DFT results

Compound; System; Method; Remark; Result
gas-phase reaction BF3 + NH3 → BF2(NH2) + HF; -; ωB97M-V//PBE0-D3(BJ); not checked against measurements; "reaction enthalpy ΔHr at T = 298 K 21.4 kJ mol⁻¹; ΔG_rxn at 298 K and 1 bar 22 kJ mol⁻¹; ΔG_rxn at 500 K and 1 bar 22 kJ mol⁻¹; ΔG_rxn at 700 K and 1 bar 21 kJ mol⁻¹"
chlorine impurity at the CSL Σ9 (221)[1-10] symmetric tilt boundary in fcc rhodium; one solute atom per 0.87 nm²; DFT-r2SCAN; "only its sign was checked against measurements; the host has moments that may be an artifact"; "Δ(2γ_int) per solute atom in the Rice-Wang model, solute in the as-cleaved position (negative = embrittling) -2.97 eV; ΔW_sep (solute at its as-cleaved surface site) -0.55 J/m^2"
Ti(OMe)4 adsorbed on Si(111), with one H on each top Si atom; coverage 0.87 per nm², intact; r²SCAN+rVV10; -; "slab deformation energy 0.01 eV; E_def(adsorbate) 0.02 eV; interaction energy between the distorted adsorbate and distorted surface -0.47 eV; ΔEc,nl on adsorption (nonlocal dispersion term) -0.35 eV"
amorphous In-Ga-Zn oxide (In:Ga:Zn = 1:1:4); "O atom (bonded to 1 In and 3 Zn; 2.70 Å from the defect) at interstitial H (charge -1; as H on metal; nearest metals Zn at 1.7 Å, Zn at 1.8 Å, Zn at 2.4 Å, Zn at 2.6 Å and Zn at 2.6 Å)"; LAK on r²SCAN geometries; "such values missed their lab check; a learned potential made the glass; usually not the lowest form at this charge"; ¹⁷O C_Q 3.17 MHz
substitutional nitrogen (N_O) with additional hydrogen near the a-HfO2/a-In3GaZn2O8 heterointerface; 6.4 Å into the amorphous In3GaZn2O8 from interface 1; DFT-r2SCAN; "one site in one model; includes a wider rearrangement of the stack; the passivant doesn't stay bonded at the defect; binding against interstitial H probably comes from the glass's unlike sites, not an attraction; not checked against measurements"; Eb(H) referenced to H interstitial 6.3 Å inside a-In3GaZn2O8, bound > 0, EF = midgap of a-In3GaZn2O8 0.19 eV
In-Y co-doped wurtzite AlN with 12.5% In and 12.5% Y on the cation sites; stress-free, one quasi-random Al36In6Y6N48 cell; r²SCAN+rVV10; -; "effective coordination number of aluminum 4.0; mean bond length of aluminum atoms 1.909 Å; effective coordination number of yttrium 4.0; mean bond length of yttrium atoms 2.204 Å; effective coordination number of indium 4.0; mean bond length of indium atoms 2.139 Å"
diamond (C); Ga hopping between interstitial positions, path: the lowest for long-range travel along one line, charge +1; DFT-PBEsol; "a rival form or path lies close; the same calculation in r2SCAN missed its lab check"; "pressure derivative of the migration barrier, dE_m/dP -0.3 Å³; lowest slope of migration energy vs. tensile biaxial strain in the (001) plane among hop orientations -79 meV/%; highest slope of migration energy vs. tensile biaxial strain in the (001) plane among hop orientations 61 meV/%; smallest signed change in migration barrier per unit tensile strain over all orientations, uniaxial stress along [110] -454 meV/%; highest change in migration barrier per unit tensile strain over all orientations, uniaxial stress along [110] 376 meV/%"
hydrolytic cleavage of Si–H by liquid water in the SiH2(GeH3)–H cluster representing SiGe; 3 further explicit waters, in pure water, direct path with no adduct; PBE0-D3(BJ)/SMD//B3LYP-D4; "this method missed its lab check; the change with temperature is unreliable"; "log10 k (Eyring, per bond, k in s⁻¹, 80 °C, pure water) -6.2; log10 k (Eyring, per bond, k in s⁻¹, 160 °C, pure water) -4.3"